Computed values

## Ag2Li3 in P4/mmm
PET-OMAD-S (machine-learned potential) results
enthalpy of formation: -0.2 eV atom⁻¹

## O3Sc2 in R3m, (11-20) surface plane, film 8.5 angstroms in thickness
PBEsol results
E_vac − E_CBM: 1.5 eV

## Co in Fm-3m, (111) surface, 6.1 Å film
revPBE results
remark: doubtful: it includes the strain energy of another functional's geometry
γ_surf: 2.0 J/m2
measured: Co (Fm-3m): mean surface energy = 2.282 J/m² (high temperature, near melting point)

## TiW7 in Cmmm
r2SCAN results
near-Fermi-level density of states (DOS, window half-width ≈ 0.4 eV): 0.543 states/eV per atom